Calculated properties

[HISS] LaIr₂GaGe (P4/nmm, tetragonal), (100) slab, t_film = 10.5 Å (remark: doubtful: it includes the strain energy of another functional's geometry): surface energy = 1.5 J/m²
[AM05] ordered Ge₀.₁₂₅Si₀.₈₇₅ (Pmn2₁, orthorhombic), P(Ge) defect, 1 in every 4 substituted (remark: doubtful: it includes the strain energy of another functional's geometry): substitution energy = 0.2 eV
[DD-RSH-CAM] A-type Y₂O₃ (P-3m1, trigonal), H(O) defect (6-fold site), dopant: H, 3.7%: theoretical widest gap near the Fermi level = 6.008 eV, theoretical gap between filled and empty levels = 0.000 eV, net spin moment of the cell = 1 μB, largest spin moment on one atom = 0.113 μB [experiment: undoped Y2O3 (Ia-3): band gap = 5.6 eV (approximate)]
[hybrid DFT (HSE06)] Pb₂SnSTe₂ (P3m1, trigonal), (11-20) slab, t_film = 4.4 Å: electron affinity = 3.3 eV